Calculated properties

Task: estimate the ωB97M-V//PBE0-D3(BJ) result for the gas-phase reaction TiCl4 + HF → TiFCl3 + HCl (remark: not checked against measurements; the barrier from the reactants' complex may be much higher).
Answer: activation enthalpy at 298 K (one step, from separated reactants) 32.4 kJ/mol, Gibbs energy of activation at 298 K and 1 bar (one step, from separated reactants) 71 kJ/mol, Gibbs energy of activation at 500 K and 1 bar (one step, from separated reactants) 97 kJ/mol and Gibbs energy of activation at 700 K and 1 bar (one step, from separated reactants) 124 kJ/mol